Crystal & System & Functional & Remark & Result \\
\hline
hexagonal CdSe & Ag$_{\mathrm{Cd}}$, chemical potentials referenced to the elemental phases & HSE & not checked against measurements & defect formation energy E^f for a mid-gap Fermi level 1.81 eV; thermodynamically stable charge state at E$_{F}$ = E$_{VBM}$ + E$_{g}$/2 -1 e; defect formation energy ΔH$_{D}$,q (q = 0, E$_{F}$ = E$_{V}$) 2.21 eV; defect formation energy ΔH$_{D}$,q (q = -1, E$_{F}$ = E$_{V}$) 2.60 eV \\
Al(CH$_{3}$)$_{3}$* → Al(CH$_{3}$)$_{2}$* + CH$_{3}$* on Mo(110) precovered with 10.7 F atoms/nm² & surface cell area 1.12 nm² & r2SCAN+rVV10//rev-vdW-DF2 & the same calculation in rev-vdW-DF2 missed its lab check on clean surfaces' barriers; the layer rearranges into a higher form than its reference, and a lower one may exist; the layer has a lower arrangement that the search missed; the saddle has no imaginary mode on a rigid slab & E$_{a}$ from the adsorbed reactant 0.32 eV \\
AlH3Cl* + IrCl2* → AlH2Cl* + IrHCl2* on Ir(111) & - & RPBE//rev-vdW-DF2 & a bond is so stretched that an adsorbate may be little more than its pieces; the barrier may be far too high, as the path may not begin at the reactant's lowest pose; only an estimate, as no saddle converged & E$_{a}$ relative to separately adsorbed reactants 0.55 eV \\
Ru(0001) (clean surface) & C atom (in C6H6N; bonded to H and 2 C, and to Ru of the surface; C-C 1.43 to 1.44 Å, C-surface Ru 2.17 Å; one of 3 alike) of the adsorbed product of the step aniline → NHPh* + H* (aniline dissociates at a bond to H), surface concentration Γ = 0.99 nm⁻² & r2SCAN ΔSCF on r2SCAN+rVV10 geometries & its lab check passed, but had no case like this; the product may have lower forms & C 1s XPS peak position on a Fermi-referenced binding-energy scale calibrated with one measured line 284.20 eV \\
amorphous mixed oxide of indium, gallium and zinc in the atomic proportions 1:3:2 & O atom (neighbours Ga at 1.82 Å (which has 3 O), Ga at 1.83 Å (4 O); 2.67 Å from the defect) at an O vacancy (charge +1; the missing O was bonded to 2 Ga and 1 Zn; nearest metals Ga at 1.6 Å, Ga at 1.9 Å, Zn at 2.1 Å, Zn at 3.8 Å and Ga at 3.8 Å) & LAK on r2SCAN geometries & a learned potential made the glass; this form is never the stable one in HSE06 & local s spin magnetization inside the PAW sphere 0.006 electrons; p-orbital spin population in the atom's PAW sphere 0.078 electrons \\
gas-phase dissociative electron attachment e⁻ + TiF3(NMe2) → TiF3 + NMe2⁻ & - & PBE0-D3(BJ)//ωB97X-D3(BJ) & not checked against measurements & thermodynamic threshold (T = 0 K) 2.68 eV \\
amorphous InGaZnO4 of low density (5.24 g/cm³) & Zn atom (bonded to 4 O; 3.02 Å from the defect) at an O vacancy (charge +2; the missing O was bonded to 2 Ga and 1 Zn; nearest metals Ga at 2.2 Å, Zn at 2.3 Å, Ga at 2.6 Å, Zn at 3.0 Å and Ga at 3.3 Å) & LAK on r2SCAN geometries & such values missed their lab check; a learned potential made the glass; the structure isn't a minimum in HSE06; includes a lasting rearrangement of the glass & ⁶⁷Zn NMR quadrupolar coupling parameter C_Q 17.2 MHz \\
an adatom of Au on free-standing monolayer InSe & - & HSE & not checked against measurements & binding energy of the free neutral atom to the sheet (positive if bound) 0.79 eV \\